Calculated properties

r2SCAN predicts that orthorhombic TiTaO$_{4}$ (Cmmm) has a V/N of 11.2 A^3/atom.

SevenNet-l3i5 (machine-learned potential) predicts that tetragonal LiAg$_{2}$AsO$_{4}$ (I$\bar{4}$2m) has an elastic constant C$_{44}$ of 10.82 GPa, a ν$_{H}$ of 0.422, a polycrystalline longitudinal sound velocity of 3.799 km s⁻¹, a shear sound speed (polycrystalline) of 1.397 km s⁻¹ and a Debye characteristic temperature from elastic data of 196.3 K.

PBEsol predicts that orthorhombic HfNb$_{3}$O$_{8}$ (Cmmm) (+1.6% [100] uniaxial strain) has a V/N of 12.0 A^3/atom.

PBEsol gives rhombohedral Co$_{3}$SeSn$_{2}$Te (R3m) ((10$\bar{1}$0) plane strained biaxially by -4.5%, remaining dimensions unchanged) a calculated electronic band gap of 0.00 eV.